First-principles data

bixbyite In$_{2}$O$_{3}$ [Ia-3, cubic], tin–nitrogen complex (Sn$_\text{In}$–N$_\text{O}$), lowest-energy structure taken separately for each charge by HSE06 (remark: the pair may not be bound; its two charges lie on unlike sites or axes; not checked against measurements) -> (2+/1+) double donor level above the valence band 1.18 eV, pressure coefficient of ε(+2/+1) − E$_{V}$ -7 meV/GPa, d[E$_{C}$ − ε(+2/+1)]/dP 45 meV/GPa
OH-terminated amorphous Ta$_{2}$O$_{5}$ (4.7 OH/nm²), reaction O-H* + O-TaCl4* → (O)2TaCl3* + HCl (later ligand exchange; following O-H* + TaCl5 → O-TaCl4* + HCl; the grafted Ta is bonded to one O of the surface; one surface proton has also moved), lateral cell area of 1.27 nm² by ωB97M-V//r2SCAN+rVV10 (remark: not checked against measurements; includes a rearrangement after desorption; may be largely strain; one patch of a glass that a learned potential made) -> desorption energy of the gas-phase product -0.02 eV
clean m-HfO$_{2}$(-111), O atom (bonded to H and O, and to Hf of the surface; donating an H bond to O) of intact adsorbed H2O2, adsorbed at an areal density of 0.76/nm² by r2SCAN ΔSCF on r2SCAN+rVV10 geometries (remark: not checked against measurements; at best metastable, as a reacted form is lower) -> O 1s initial-state CLS relative to the O bonded to H and O in the free H$_{2}$O$_{2}$ molecule 0.16 eV
hydroxylated hexagonal La$_{2}$O$_{3}$(0001) (10.0 OH/nm²), C atom (in C6H16N2Zr; bonded to 3 H and C; one of 2 alike) of the adsorbed product of the step O-H* + O-Zr(NEtMe)3* → (O)2Zr(NEtMe)2* + HNEtMe (earlier: Zr(NEtMe)4 binds at O-H and loses NEtMe as HNEtMe), adsorbed at an areal density of 0.83/nm² by r2SCAN ΔSCF on r2SCAN+rVV10 geometries (remark: not checked against measurements; one of several forms of this termination; the surface is metastable, as it has a lower form; the product may have lower forms; a little less sure, as it converged slowly) -> C 1s binding energy shift vs. C bonded to 3 H and C in gas-phase TEMAZ -1.53 eV, final-state (screening) part of the C 1s shift (relative to C bonded to 3 H and C in gaseous Zr(NEtMe)4) -0.86 eV